| Compound | Space group | Case | experiment | Method | Remark | Result |
|---|---|---|---|---|---|---|
| BaPbTi2O6 | Fm-3m | - | - | GGA-PBE | - | energy of formation -2.69 eV per atom |
| TiO2 | Fd-3m | biaxial ε∥ = +0.75%, (001) plane | TiO2 (TiO2(B)): band gap 3.0 eV (n-type) | DFT-LDA | - | computed band gap 3.27 eV |
| Li2BiSbO6 | R3 | - | - | GGA-PBEsol | doubtful | hole mass (harmonic mean over directions) 3.314 m_e |
| CaBe2Ge2-type SrPt2As2 | - | biaxial ε∥ = -2.4%, (100) plane | - | GGA-PBEsol | - | lattice constant c 9.732 Å; density 10.83 g/cm³; mean distance to the nearest neighbour 2.617 Å; shortest distance from As to its first shell of neighbours 2.448 Å; longest distance from As to its first shell of neighbours 2.603 Å; strain normal to the (100) plane 3.150 % |
| CdScInO4 | R3m | ε_[0001] = -1.5%, uniaxial | - | RPBE | doubtful | hole mass (harmonic mean over directions) 2.533 m_e |
| Sn2GeSiO8 | Cmmm | +4.5% biaxial strain in the (001) plane | - | GGA-PBE | - | longest distance from Sn to its first shell of neighbours 2.234 Å; strain normal to the (001) plane -2.505 % |
| InScAl2O6 | P21/c | - | - | MACE-MPA-0 (machine-learned potential) | - | bulk modulus 127 GPa |
| CoRhO3 | Cmcm | - | - | PBE+U | - | largest spin moment on one atom 2.740 μB |